Calculated properties

amorphous phase of In-Ga-Zn-O with 2:3:1 cation stoichiometry, Zn atom (neighbours O at 1.94, 1.94 and 1.96 Å; nearest metal Zn at 2.57 Å; 1.88 Å from the defect) at an O vacancy (charge +1; the missing O was bonded to 1 In, 1 Ga and 2 Zn; nearest metals Zn at 1.9 Å, Zn at 1.9 Å, Ga at 2.0 Å, In at 2.4 Å and In at 3.3 Å)
functional: LAK on r²SCAN geometries
remark: not checked against measurements; a learned potential made the glass; the structure isn't a minimum in HSE06; the isotropic part lacks core polarization; this form is never the stable one in HSE06
isotropic HFCC of ⁶⁷Zn: 228 MHz
zinc-67 principal hyperfine parameter A of smallest magnitude: 215 MHz
zinc-67 principal hyperfine parameter A of intermediate magnitude: 219 MHz
principal ⁶⁷Zn hyperfine coupling constant of largest magnitude: 251 MHz

amorphous GaZnO_x (Ga/Zn = 1/1), Zn atom (neighbours O at 1.92, 1.96, 1.98 and 2.01 Å; nearest metal Zn at 2.92 Å; 4.99 Å from the defect) at an O vacancy (charge +1; the missing O was bonded to 2 Ga and 1 Zn; nearest metals Ga at 1.9 Å, Ga at 1.9 Å, Ga at 3.5 Å, Ga at 3.6 Å and Zn at 3.6 Å)
functional: DFT-r2SCAN
remark: not checked against measurements; a learned potential made the glass; the structure isn't a minimum in HSE06; the isotropic part lacks core polarization; this form is never the stable one in HSE06
isotropic HFCC of ⁶⁷Zn: 6.7 MHz
zinc-67 principal hyperfine parameter A of smallest magnitude: 5.1 MHz
zinc-67 principal hyperfine parameter A of intermediate magnitude: 5.8 MHz
principal ⁶⁷Zn hyperfine coupling constant of largest magnitude: 9.0 MHz